Calculated properties

Calculations on LiAuH2 in R-3m with mBEEF yield an energy of formation of -0.28 eV/atom. Calculations on Hg₄SrGe₃ in P4/mmm with r2SCAN meta-GGA yield a bulk modulus of 52 GPa. Calculations on ordered ZnS₀.₅Te₀.₅ in I-42d with TASK yield a calculated smallest direct gap of 2.919 eV. With PBEsol+SOC, we obtain for MnCo2Pt5Ni2 in P2/m a net moment of 1.01 μB/atom. Calculations on ordered In₀.₂₅Al₀.₇₅P in P-4m2 with DFT (PBEsol) (remark: doubtful) yield a mean electron mass of 0.33 m_e. With HSE06 hybrid DFT, we obtain for Pb₂SrTe₃ in P-3m1 (using the SrSn₂Te₃ cell parameters) a calculated band gap of 1.66 eV. Calculations on Ni₂UP₂ in I4/mmm (+0.75% [110] uniaxial strain) with DFT (PBEsol) (remark: doubtful: the average over energy may be far from the value at the Fermi level itself, and can even change the other way) yield a density of states within about 0.2 eV of the Fermi level of 1.313 states/eV per atom. With BEEF-vdW, we obtain for BiGaInCoLa in P1 (remark: doubtful: it includes the strain energy of another functional's geometry) an energy relative to the Pmmm order of 67.55 meV/atom.